Computed values

[PBEsol] Sc4GaN5 (C2/m): lowest optical phonon frequency at Γ (imaginary shown as negative) = 116.6 cm^-1
[PBE] Ga2SiTe (P3m1), (11-20) surface, 6.2 Å film: γ_surf = 0.47 J/m2
[r²SCAN] trigonal Ta2HfO6 (10-10) (P-3m1), 6.3-Å-thick slab: calculated minimum direct band gap = 0.288 eV
[PBE] CsRbO6Cl2 (R3m): cell length a = 6.248 Å, lattice parameter c = 18.76 Å